Calculated properties

At the PBEsol+SOC level, orthorhombic HfVNi<sub>4</sub>Si<sub>4</sub> in #65 shows a density of states within about 0.2 eV of the Fermi level of 0.682 states/eV per atom.
At the DFT-PBEsol level, hexagonal SmAgPb in #186 (+1.5% shear strain between [1-100] and [0001]) (remark: doubtful) shows a density of states within about 0.2 eV of the Fermi level of 3.399 states/eV per atom.
At the hybrid DFT (HSE06) level, rhombohedral Cd<sub>6</sub>Co in #148 shows a density of states within about 0.2 eV of the Fermi level of 0.327 states/eV per atom and a largest spin moment on one atom of 2.090 μB.
At the DFT (LDA) level, trigonal Sn<sub>2</sub>ZrS<sub>4</sub>Te<sub>2</sub> in #164 (at 6 GPa) shows a density of states within about 0.2 eV of the Fermi level of 0.393 states/eV per atom.